Ga2S2Te (space group I41md), +0.5% uniaxial strain along [100] | r2SCAN | mean atomic volume 26.1 Å3/atom
cubic AgFe₄Hf (space group F4̄3m) | optB88-vdW | total magnetic moment per atom 1.31 μB/atom